Compound, Space group, System, Theory, Result
B27 titanium monosilicide(010) surface, -, 5.4-Å-thick slab, DFT (PBE), D(E) averaged from about 0.2 eV below to about 0.2 eV above EF 0.614 states/eV per atom
Ru2PtNi2Al5 intermetallic, "P4/mmm, #123", "(110) surface, 8.5-Å-thick slab", r2SCAN+rVV10, D(E) averaged from about 0.2 eV below to about 0.2 eV above EF 0.436 states/eV per atom
L10 NiFe(110) surface, -, 8.7-Å-thick slab, DFT (PBEsol), D(E) averaged from about 0.2 eV below to about 0.2 eV above EF 0.907 states/eV per atom; maximum spin magnetic moment on a single atom 2.907 μ_B
sodium titanium tungsten oxide NaTiWO4, "P3m1, #156", -, PBE+D3(BJ), D(E) averaged from about 0.2 eV below to about 0.2 eV above EF 0.431 states/eV per atom; degree of spin polarisation around EF 40.39 %; maximum spin magnetic moment on a single atom 0.388 μ_B
fluorite-type cobalt disilicide, "Fm-3m, #225", -, PW91, D(E) averaged from about 0.2 eV below to about 0.2 eV above EF 0.338 states/eV per atom; average vF 7.576 10⁵ m/s
HfTe2, P-3m1, -, DFT (r2SCAN), D(E) averaged from about 0.2 eV below to about 0.2 eV above EF 0.223 states/eV per atom; average vF 4.715 10⁵ m/s
TaNbC2, C2/m, "(010) surface, 7.9 Å film", DFT (PBE), D(E) averaged from about 0.2 eV below to about 0.2 eV above EF 0.502 states/eV per atom
MgTaN2, P4/mmm, -, DFT (PBEsol), D(E) averaged from about 0.2 eV below to about 0.2 eV above EF 0.175 states/eV per atom; average vF 9.538 10⁵ m/s
FeB-type manganese monoboride(001) surface, "Pnma, #62", 6.1-Å-thick slab, DFT (PBEsol), D(E) averaged from about 0.2 eV below to about 0.2 eV above EF 0.756 states/eV per atom; degree of spin polarisation around EF 25.41 %; maximum spin magnetic moment on a single atom 2.134 μ_B
tantalum selenide Ta2Se, "P4/nmm, #129", -, LDA+SOC, D(E) averaged from about 0.2 eV below to about 0.2 eV above EF 0.619 states/eV per atom
Li3Mg2 intermetallic, "C2/m, #12", "(100) surface, 21.6-Å-thick slab", PBE+D3(BJ), D(E) averaged from about 0.2 eV below to about 0.2 eV above EF 0.497 states/eV per atom
hafnium niobium titanium carbide HfNb2TiC4, "C2/m, #12", "(010) surface, 7.9-Å-thick slab", optB88-vdW, D(E) averaged from about 0.2 eV below to about 0.2 eV above EF 0.331 states/eV per atom